Task: estimate the rev-vdW-DF2 result for the reaction Ru(cyclo[C(CH2)CHCHCHCH])(MeCp)* → Ru(MeCp)* + cyclo[C(CH2)CHCHCHCH]* on Ru(0001) (remark: this method missed its lab check).
Answer: activation energy from the adsorbed reactant 0.05 eV

Q: What does r2SCAN+rVV10//rev-vdW-DF2 give for the reaction MoCl2* → MoCl* + Cl* on Mo(110) precovered with 6.2 I per nm² (1.12 nm² cell) (remark: the same calculation in rev-vdW-DF2 missed its lab check on clean surfaces' barriers)?
A: The activation energy from the adsorbed reactant is 0.37 eV, the reverse activation energy relative to the separately adsorbed products is 0.90 eV and the ΔEa,app (covered − clean), with gas-phase reference states is 1.78 eV.

Q: What does optB88-vdW//rev-vdW-DF2 give for the loss of one H atom from adsorbed HCO to the Rh(211) surface, leaving CO* and H* (remark: the same calculation in rev-vdW-DF2 missed its lab check)?
A: The activation energy from the adsorbed reactant is 0.11 eV.